bare Cu(111) versus amorphous SiO2 with 4.1 OH per nm², initial uptake of bis(tert-butylimido)bis(dimethylamido)molybdenum with no inhibitor, precursor at 10 Pa / transition-state theory on r2SCAN+rVV10 (no better than guessing on published processes) (remark: this method missed its lab check on sticking probabilities; first steps on ideal surfaces, not a film's selectivity; one patch of a glass that a learned potential made; the limits are for a further step that takes 1 s or no time; the slab has a lower form; this approach missed its lab check on selectivity; uptake on SiO2 may be too high) / lower limit of log10 r_uptake(Cu(111)) − log10 r_uptake(SiO2) at 350 °C: -1.3